Task: estimate the HSE06 hybrid DFT result for a 2D form of BiSb₃Se₃Te₃ (remark: doubtful).
Answer: electron affinity 4.2 eV

Q: What does DFT (PBEsol) give for the (001) surface of SnSi2O6 (C2/c) (7.7 Å film) (remark: doubtful: it includes the strain energy of another functional's geometry)?
A: The surface energy is 1.9 J/m².

Q: What does BLYP give for the (001) surface of LaAsO3 (P21/m) (12.1 Å film) (remark: doubtful: it includes the strain energy of another functional's geometry)?
A: The surface energy is 0.3 J/m².

Q: What does DFT (PBEsol) give for 6R-CaSi2 (R-3m)?
A: The density of states within about 0.2 eV of the Fermi level is 0.175 states/eV per atom.

Task: estimate the DFT (PBEsol) result for Co substituting for Ir in Mo3Ir (Pm-3n) (1 in 8).
Answer: lattice constant a 4.930 Å, mean distance from the doped site to its 12 nearest neighbours 2.711 Å and change in volume per atom -0.756 %

Task: estimate the vdW-DF2 result for TaW₇N₈ (Pm).
Answer: density of states within about 0.4 eV of the Fermi level 0.484 states/eV per atom

Q: What does DFT (PBEsol) give for the (11-20) surface of Ti2Co3Al3 (R3m) (4.1 Å film)?
A: The net magnetic moment is 0.5 μB per atom.

Q: What does rev-vdW-DF2 give for a 2D form of SnO (Pmn2₁) (3-layer)?
A: The cleavage energy is 0.3 J/m².

Task: estimate the DFT (PBEsol) result for Mn₂AlAs (P2₁) (remark: doubtful: the average over energy may be far from the value at the Fermi level itself, and can even change the other way).
Answer: density of states within about 0.4 eV of the Fermi level 0.670 states/eV per atom and spin polarisation near the Fermi level -17.68 %

Task: estimate the DFT (PBE) result for a 2D form of FeCl₃ (remark: not the ground state).
Answer: ionization potential 7.2 eV

Task: estimate the DFT (PBE) result for ordered SrTe₀.₂₅Se₀.₇₅ (Pm3̄m) (remark: doubtful: it includes the strain energy of another functional's geometry).
Answer: energy of mixing from SrTe and SrSe in the Fm-3m structure 30.92 meV/atom

Q: What does PET-OMat-S (machine-learned potential) give for Mo substituting for Mn (Mo_Mn) in Mn₂AlB₂ MAB phase (Cmmm) (1-in-10 replacement)?
A: The substitution energy is 0.5 eV.

Task: estimate the DFT (PBE) result for ordered KLiHf₀.₅Ti₀.₅N₂ (I4̄2m).
Answer: static dielectric constant 12

Task: estimate the DFT (PBE) result for the (010) surface plane of MoAl₂ (Cmmm) (slab thickness = 18.2 Å).
Answer: work function 4.3 eV

Q: What does r2SCAN meta-GGA give for the (101̄0) surface plane of ordered CdS₀.₅Se₀.₅ (P6₃mc) (slab thickness = 7.3 Å)?
A: The calculated band gap is 1.5 eV.

Task: estimate the PBE0@PBE result for S substituting for I (S_I) in KIF₄ (Fmmm) (1-in-4 replacement).
Answer: calculated widest gap near the Fermi level 4.003 eV, calculated gap between filled and empty levels 4.003 eV, net spin moment of the cell 1 μB and largest spin moment on one atom 0.403 μB

Q: What does rev-vdW-DF2 give for a neutral vacant Ni site (Va_Ni) in 1T-NiTe₂ (27-atom simulation cell)?
A: The density of states within about 0.4 eV of the Fermi level is 0.573 states/eV per atom.

Task: estimate the WC result for a neutral Te-on-Sb antisite defect (Te_Sb) in a sheet of Sb₂Te₃ (35-atom simulation cell).
Answer: work function 4.3 eV

Q: What does PET-OMat-S (machine-learned potential) give for Hf₃NbC₄ (R3̄m)?
A: The lowest optical phonon at the zone centre (negative if imaginary) is 99.19 cm⁻¹.

Task: estimate the GFN1-xTB (tight binding) result for a 2D form of ordered PtSe₀.₇₅S₁.₂₅ (remark: doubtful: the cell and its end members may not have kept one structure).
Answer: energy of mixing from PtS2 and PtSe2 as such sheets -10.70 meV/atom

Q: What does DFT (PBEsol) give for Pt₃NiAl₆ (P3m1)?
A: The density of states within about 0.2 eV of the Fermi level is 0.192 states/eV per atom.

Task: estimate the HSE06@PBE result for the (010) surface of La2S3 (Pnma) (6.1 Å film).
Answer: calculated band gap 3.0 eV
Experimentally, bulk La2S3 (phase not stated) has a band gap of 2.7 eV.

Task: estimate the DFT (PBEsol) result for a neutral vacant Sc site (Va_Sc) in ScAg₂Al (Fm3̄m) (32-atom simulation cell).
Answer: density of states within about 0.4 eV of the Fermi level 0.435 states/eV per atom

Q: What does DFT (PBE) give for the (100) surface plane of Pd₂Co₃NiO₆ (C2/m) (slab thickness = 21.4 Å)?
A: The work function is 5.0 eV.

Q: What does DFT (PBE) give for Cu3Sn (Pmmn)?
A: The density of states within about 0.4 eV of the Fermi level is 0.275 states/eV per atom.

Q: What does PBEsol+D3(BJ) give for neutral F in an interstitial position (Fᵢ) in ordered In₀.₂₅Ga₀.₇₅As (R3m) (32-atom simulation cell)?
A: The calculated gap between filled and empty levels is 0.000 eV.

Task: estimate the r2SCAN meta-GGA result for a neutral vacant Al site (Va_Al) in MgCu2-type SrAl₂ (Fd3̄m) (48-atom supercell, Sr-rich conditions) (remark: doubtful).
Answer: formation energy 0.7 eV

Q: What does DFT (PBE) give for the (100) surface plane of PtCu₂ (C2/m) (slab thickness = 11.9 Å)?
A: The density of states within about 0.2 eV of the Fermi level is 0.528 states/eV per atom.

Q: What does r²SCAN+rVV10 give for the (11-20) surface of LaY3O6 (P3m1) (5.6 Å film)?
A: The electron affinity is 1.2 eV.

Q: What does LDA+SOC give for the (112̄0) surface plane of CuPt-ordered InP₀.₅As₀.₅ (R3m) (slab thickness = 8.4 Å)?
A: The electron affinity is 4.3 eV.

Q: What does MEAM (force field) give for Mn₂CoNi (P4/mmm) (remark: doubtful: it relaxed to a cell whose proportions differ from the given one's by over 8%)?
A: The elastic constant C11 is 109.9 GPa, the elastic constant C12 is 225.7 GPa, the elastic constant C13 is 156.0 GPa, the elastic constant C33 is 216.3 GPa and the elastic constant C44 is 88.73 GPa.

Q: What does HSE06 hybrid DFT give for the (010) surface plane of TaVO₅ (P2₁/m) (slab thickness = 9.3 Å)?
A: The calculated band gap is 2.6 eV.